In2S3 (indium sulfide) [R-3c, no. 167] / r²SCAN / computed lowest direct bandgap 1.234 eV [experiment: In2S3 (β, tetragonal, spinel type, I41/amd): smallest direct gap = 2.03 eV]
Ba-Ca-Mg compound BaCaMg [P4/nmm, no. 129] / HSE06 / elastic stiffness c33 21.22 GPa / elastic stiffness c44 11.21 GPa / Poisson's ratio (Hill) 0.303 / polycrystalline longitudinal elastic wave velocity v_l 3.042 km/s / polycrystalline shear wave velocity 1.619 km/s / θ_D from the mean sound velocity 153.6 K
PdSb2 [Pnnm], -1.2% uniaxial strain along [010] / PBEsol / density of states within about 0.2 eV of the Fermi energy 0.376 states/eV per atom / total energy per atom referenced to zero strain 1.386 meV per atom / uniaxial tensile stress (negative in compression) -1.679 GPa
KNaTeBr4Cl2 [C2, no. 5] / LDA (remark: doubtful: it includes the strain energy of another functional's geometry) / energy of mixing ΔE_mix (reference states: KNaTeBr6 and KNaTeCl6, both in space group P312) -1.031 meV per atom
Hf2SiN [Immm, no. 71] / r²SCAN / polycrystalline shear wave velocity 2.352 km/s / θ_D from the mean sound velocity 317.1 K
NbW2 [Cmme] / HSE06 (remark: doubtful: it includes the strain energy of another functional's geometry) / formation enthalpy -0.03 eV/atom
CsIrO2 (cesium iridium oxide) [R-3m, no. 166] / PBEsol / atomic volume 14.6 Å3/atom
Cu2ZnPd [Fm-3m] / PBEsol / atomic volume 12.7 Å3/atom